Calculated properties

According to DD-RSH-CAM with spin-orbit coupling, beta-copper monoiodide (space group P-3m1) has a calculated DD-RSH-CAM direct–fundamental gap difference Eg,dir − Eg of 0.00 eV. At the DD-RSH-CAM with spin-orbit coupling level, TlPbI3 (space group Cmcm) shows a calculated DD-RSH-CAM direct–fundamental gap difference Eg,dir − Eg of 0.00 eV. At the DD-RSH-CAM with spin-orbit coupling level, thallium calcium bromide (space group Cmcm) shows a calculated DD-RSH-CAM direct–fundamental gap difference Eg,dir − Eg of 0.19 eV. According to DD-RSH-CAM with spin-orbit coupling, Mg3TeS2 (space group Cmc21) has a calculated DD-RSH-CAM direct–fundamental gap difference Eg,dir − Eg of 0.00 eV. According to DD-RSH-CAM with spin-orbit coupling, Li2LuScO4 (space group P2/c) has a calculated DD-RSH-CAM direct–fundamental gap difference Eg,dir − Eg of 0.00 eV. According to DD-RSH-CAM, α-anhydrous magnesium sulfate has a calculated DD-RSH-CAM direct–fundamental gap difference Eg,dir − Eg of 0.10 eV. At the DD-RSH-CAM with spin-orbit coupling level, Ga2SeS2 (space group Imm2) shows a calculated DD-RSH-CAM direct–fundamental gap difference Eg,dir − Eg of 0.15 eV. At the DD-RSH-CAM with spin-orbit coupling level, Pb2BrCl3 (space group Pmn21) shows a calculated DD-RSH-CAM direct–fundamental gap difference Eg,dir − Eg of 0.24 eV. At the DD-RSH-CAM level, NaBeP (space group P63/mmc) shows a calculated DD-RSH-CAM direct–fundamental gap difference Eg,dir − Eg of 0.31 eV. At the DD-RSH-CAM with spin-orbit coupling level, BeGeP2 (space group I-42d) shows a calculated DD-RSH-CAM direct–fundamental gap difference Eg,dir − Eg of 0.24 eV. At the DD-RSH-CAM with spin-orbit coupling level, IrPS (space group Pca21) shows a calculated DD-RSH-CAM direct–fundamental gap difference Eg,dir − Eg of 0.76 eV. According to DD-RSH-CAM with spin-orbit coupling, cubic spinel zinc aluminum sulfide has a calculated DD-RSH-CAM direct–fundamental gap difference Eg,dir − Eg of 0.00 eV. According to DD-RSH-CAM with spin-orbit coupling, CsK2Ag3P2 (space group R-3m) has a calculated DD-RSH-CAM direct–fundamental gap difference Eg,dir − Eg of 0.00 eV. According to DD-RSH-CAM, lithium tetrahydridoborate (space group P42/nmc) has a calculated DD-RSH-CAM direct–fundamental gap difference Eg,dir − Eg of 0.00 eV. According to DD-RSH-CAM with spin-orbit coupling, Mg2AlTaO6 (space group R3) has a calculated DD-RSH-CAM direct–fundamental gap difference Eg,dir − Eg of 0.01 eV. According to DD-RSH-CAM with spin-orbit coupling, alpha-gallium germanium telluride has a calculated DD-RSH-CAM direct–fundamental gap difference Eg,dir − Eg of 0.00 eV.